## CsGeVF6 (space group P1)
r²SCAN+U results
electron effective mass at 2° from the b axis: 40 m0

## B5H9 (space group I4mm)
r²SCAN+rVV10 results
ab-plane effective electron mass: 0.82 m0
electron effective mass m_e* along the c direction: 4.3 m0

## C7H9ClN4O2 (space group P-1)
r²SCAN+rVV10 results
electron effective mass m_e* at 10° from the (001) normal: 3.8 m0
electron effective mass along an axis tilted 13 degrees from [1−10]: 20 m0
CB effective mass m_e* at 23° from the a* direction: 25 m0

## C16H11AgN4O3 (space group P-1)
r²SCAN+rVV10 results
electron effective mass along an axis tilted 4 degrees from [10−1]: 0.78 m0
electron effective mass at 30° from the a axis: 18 m0

## TiCoCs2S4 (space group Fddd)
r²SCAN+rVV10 results
electron effective mass along the a axis: 13 m0

## PbLi2NaF8 (space group P2/m)
r²SCAN results
electron effective mass along the a axis: 1.4 m0

## O (space group P4_2/mnm)
r²SCAN+rVV10 results
ab-plane effective electron mass: 3.0 m0
electron effective mass m_e* along the c direction: 33 m0

## UCu2LiCl8 (space group P-1)
r²SCAN+U results
electron effective mass m_e* at 19° from the (001) normal: 4.4 m0
electron effective mass along an axis tilted 13 degrees from [110]: 6.9 m0
electron effective mass along an axis tilted 17 degrees from [1−10]: 14 m0

## K3TlCl6 (space group P21/c)
r²SCAN+rVV10 results
effective mass of electrons along the crystallographic b axis: 1.6 m0
electron m* at 11° relative to the c axis: 1.9 m0
CB effective mass m_e* at 11° from the a* direction: 2.3 m0

## CdKRbO2 (space group I4mm)
r²SCAN results
ab-plane effective electron mass: 1.1 m0
electron effective mass m_e* along the c direction: 0.46 m0

## Cs3Mo2O8H (space group C2/m)
r²SCAN results
effective mass of electrons along the crystallographic b axis: 3.0 m0
electron m* at 18° relative to the c axis: 3.0 m0
CB effective mass m_e* at 18° from the a* direction: 17 m0

## NbScMg2N4 (space group P2/m)
r²SCAN results
effective mass of electrons along the crystallographic b axis: 0.24 m0
electron effective mass along an axis tilted 4 degrees from [101]: 0.33 m0
electron effective mass along an axis tilted 4 degrees from [10−1]: 1.1 m0